First-principles data

[MACE-MPA-0 (machine-learned potential)] tetragonal ordered SnTe0.5S0.5 [#123], on the lattice of Pb2TeS: lowest ω_opt(Γ) (< 0 if imaginary) = -143.2 cm⁻¹
[GFN1-xTB (tight binding)] orthorhombic ordered Si0.5Sn0.5 [#51], -3.6% biaxial strain in the (100) plane: lowest ω_opt(Γ) (< 0 if imaginary) = -82.03 cm⁻¹
[PBE] MoRu2Al [Fm-3m]: lowest ω_opt(Γ) (< 0 if imaginary) = 152.4 cm⁻¹
[PBEsol] LiNiAl2 [Fm-3m]: lowest ω_opt(Γ) (< 0 if imaginary) = 220.2 cm⁻¹
[PET-OMat-S (machine-learned potential)] hexagonal TaScC2 [#194]: lowest ω_opt(Γ) (< 0 if imaginary) = 92.74 cm⁻¹
[PET-MAD-S 1.6 (machine-learned potential)] tetragonal Cu2AuAsTe4 [#111]: lowest ω_opt(Γ) (< 0 if imaginary) = 38.73 cm⁻¹
[PET-OMAD-S+D3(BJ) (machine-learned potential)] tetragonal AlAgSi2N4 [#82]: lowest ω_opt(Γ) (< 0 if imaginary) = 121.5 cm⁻¹
[LDA] trigonal InGaAsN [#156]: lowest ω_opt(Γ) (< 0 if imaginary) = 35.33 cm⁻¹
[MACE-MPA-0 (machine-learned potential)] orthorhombic TiTeO4 [#65]: lowest ω_opt(Γ) (< 0 if imaginary) = -279.1 cm⁻¹
[r2SCAN+rVV10] HfSSe [C2/m], +3.6% shear strain between [010] and [100]: lowest ω_opt(Γ) (< 0 if imaginary) = 56.39 cm⁻¹
[PET-OMAD-S+D3(BJ) (machine-learned potential)] trigonal ordered In0.25Ga0.75S [#156]: lowest ω_opt(Γ) (< 0 if imaginary) = 25.51 cm⁻¹
[rigid-ion Morse (force field)] SnGeO4 [Cmmm], +1.6% uniaxial strain along [100]: lowest ω_opt(Γ) (< 0 if imaginary) = 175.8 cm⁻¹